r2SCAN gives orthorhombic Ba3Sr3Zn2CdGa3 (space group Imm2) (at the lattice parameters of Ba3Sr3Zn2CdSn3) a mean nearest-neighbour distance of 3.534 Å and an average distance from the Ga site to its 8 nearest neighbors of 3.557 Å.

PBEsol predicts that triclinic Hg6TeSe5 (space group P1) (at the lattice parameters of Cd6TeSe5) has a mean nearest-neighbour distance of 2.559 Å and an average distance from the Hg site to its 4 nearest neighbors of 2.793 Å.

r2SCAN gives cubic SrPbZrVO6 (space group F-43m) (at the lattice parameters of SrCaZrVO6) a mean nearest-neighbour distance of 2.103 Å and an average distance from the Pb site to its 12 nearest neighbors of 2.809 Å.

rev-vdW-DF2 gives trigonal Ti2VSSe5 (space group P3m1) (+3% [11-20]/[1-100] shear strain) a mean nearest-neighbour distance of 2.491 Å, a distance from sulfur to the closest atom in its first coordination shell of 2.362 Å and a distance from S to its farthest first-shell neighbor of 2.387 Å.